DFT results

We ran DFT-r2SCAN on an Y_In center in zincblende InP (charge 0, atom: P with 3 In at 2.55 Å and 1 Y at 2.68 Å, 2.7 Å from the defect) and found that its ground-state Bader charge of P is -1.07 e and its shift in the QTAIM atomic charge of P from its value in the defect-free crystal is -0.25 e.